CHCC(CH)O(ads) on Ir(100) / optB88-vdW//rev-vdW-DF2 (remark: the same calculation in rev-vdW-DF2 missed its lab check) / E_form (ref. CH₄(g), H₂O(g), H₂(g)): 3.90 eV
H atom on hexafluoroacetylacetonate-precovered Rh(111), 1.9 hfac per nm², 1.57 nm² cell, hfac: hexafluoroacetylacetonate / rev-vdW-DF2 (remark: this method missed its lab check on clean surfaces) / E_form (ref. H₂(g)): -0.46 eV